Q: What does DFT-r2SCAN give for a complex of a substitutional arsenic atom and a substitutional arsenic atom in diamond-cubic Ge (space group #227) (ground-state structure at each charge state q) (remark: the pair may not be bound)?
A: The transition level above valence band (+2/+1) is 0.01 eV, the pressure coefficient of the transition level's height above the valence band (+2/+1) is 9 meV/GPa and the pressure coefficient of the transition level's depth below the conduction band (+2/+1) is 37 meV/GPa.

Task: estimate the DFT (LDA) result for Pca2₁ ZrO2:C (3.12% anion-site substitution, 3.12% of O sites vacant for charge compensation) (Zr32C2O60 cell, zero applied stress, homogeneous P reversal with polar → spacer and spacer → polar layer transformation) (remark: the same calculation in r2SCAN+rVV10 missed its lab check; real films switch at far lower fields).
Answer: intrinsic coercive field from the path's steepest slope (forward) 10.8 MV/cm and intrinsic coercive field from the path's steepest slope (backward) 5.1 MV/cm

Q: What does optB88-vdW//rev-vdW-DF2 give for CH2CCHCCH adsorbed on Al/Cu-terminated η2-CuAl(001) (axes b < c < a) (remark: the same calculation in rev-vdW-DF2 missed its lab check on binding energies)?
A: The harmonic free energy of adsorption at 10 Pa (200 °C) is -1.72 eV, the harmonic free energy of adsorption at 10 Pa (300 °C) is -1.40 eV and the harmonic free energy of adsorption at 10 Pa (400 °C) is -1.09 eV.

Q: What does r²SCAN+rVV10 give for the band of the antisymmetric deformation of CH3 bonded to C (2 modes per cell) at the reacting site after the step O-SiMe3* + ZnEt2 → O-ZnEt* + SiMe3Et (earlier: SiMe3(NMe2) binds at O-H and loses NMe2 as HNMe2) on (101)-oriented alpha-cristobalite SiO2 with 4.9 Q3 Si-OH surface sites per nm² (slab model with a cell area of 1.6 nm²) (remark: such values missed their lab check in r2SCAN+rVV10; the product may have lower forms)?
A: The harmonic wavenumber (intensity-weighted mean) is 1489 cm-1 and the harmonic wavenumber with D in place of H is 1074 cm-1.

Task: estimate the DFT-HSE06 result for a complex of cobalt in an interstitial position and a substitutional zinc atom in c-Si (ground-state structure at each charge state q) (remark: the spin is unsure).
Answer: change in formation energy at a hydrostatic volume change of -1.5% (charge +1, Fermi level at the valence band top) 58 meV, change in formation energy at a hydrostatic volume change of +1.5% (charge +1, Fermi level at the valence band top) -59 meV and change in formation energy at +1% strain under uniaxial stress along [110] in the most favourable orientation (charge +1, Fermi level at the valence band top) -24 meV

Q: What does harmonic transition-state theory on r²SCAN+rVV10//rev-vdW-DF2 give for the reaction N2O* → NO* + N* on Ru(0001) precovered with 3.1 Me-amd per nm² (1.59 nm² cell, Me-amd: N,N'-dimethylacetamidinate) (remark: the same calculation in rev-vdW-DF2 missed its lab check on clean surfaces' barriers; the layer rearranges into a higher form than its reference, and a lower one may exist)?
A: The log10 of the backward rate constant in s⁻¹ (300 °C, per site at unit coverages) is -10.3.

Q: What does LAK ΔSCF on r²SCAN geometries give for an In atom (with a share of the trapped electrons; neighbours O at 2.10, 2.10 and 2.14 Å; nearest metal Zn at 2.59 Å; 3.96 Å from the defect) at interstitial H (charge -1; as a hydroxyl; nearest metals Zn at 2.6 Å, Zn at 2.6 Å, In at 2.6 Å, In at 2.8 Å and In at 2.8 Å) in amorphous In-Ga-Zn oxide (In:Ga:Zn = 2:1:3) (remark: not checked against measurements; a learned potential made the glass; it may ionize in a larger cell; metals trap two of the electrons, and in HSE06 such forms are almost never as stable as charge +1; includes a lasting rearrangement of the glass; without the cell's charged background, about 0.2 eV higher per unit of positive charge)?
A: The core-level In 3d binding-energy shift (relative to its element's mean in the defect-free film) is -0.89 eV.

Task: estimate the r²SCAN+rVV10 result for aluminum-doped HfO2 in the polar Pca2_1 phase, Al on 12.5% of cation sites with compensating V_O on 3.12% of O sites ((001) layer under equibiaxial strain of -2%, one Hf28Al4O62 special quasi-random cell, domain-wall-free switching through Pbcm with oxygen displaced across the cation layers) (remark: not checked against measurements; a more distorted form of the stress-free polar phase is lower).
Answer: switching barrier 158.1 meV per formula unit, energy of the reversed state relative to the start, with the dopants left in place 10.2 meV per formula unit and spontaneous polarization (half the charge switched along c) 82.9 μC/cm²